Computed values

Ru self-diffusion along the coincidence interface of Ru(0001) with N-terminated WC-type TaN(0001), 16:13 lattice match, 13.9° rotation, strains of 2.2% and 2.2% in TaN; PBEsol (remark: the same calculation in r2SCAN missed its lab check; an idealized interface); formation energy of a Ru vacancy, E_f^vac 0.73 eV; SIA formation energy of Ru 5.20 eV